[DFT-r2SCAN] M-yttrium niobate: shortest interatomic distance involving Nb = 1.855 Å